DFT results

MACE-MPA-0 (machine-learned potential) run on RbPb2AsBr2 (space group P-6m2), (11-20) face, 8.6 Å thick finished: surface energy σ = 0.24 J/m²